First-principles data

formula  symmetry  method  relative change in magnetic moment per unit volumetric strain, (dM/M)/(dV/V)  bulk modulus (K) [GPa]
cerium cobalt boride (Ce2Co7B3)  P6/mmm  DFT-r2SCAN  1.80  187
CaCo2P2  I4/mmm  DFT-r2SCAN  0.44  94.5
Fe-Ni-Rh compound Fe3NiRh4  Pmmm  DFT-r2SCAN  0.44  209
Nb-Al-Sn compound Nb6AlSn  Pm-3  DFT-r2SCAN  6.69  167